AM05 run on CuBiSF2(110) (Cmcm), 11.0 Å film finished: EA = 3.3 eV
optPBE-vdW run on GaNbO4(010) (Pnc2), 7.0 Å film finished: EA = 5.8 eV